First-principles data

Within r2SCAN+U, an alpha-FeSO4(001) slab (outermost layer half a layer of Fe, subsurface O) is found to have a displacement of surface iron atoms away from the middle of the slab of -0.38 Å.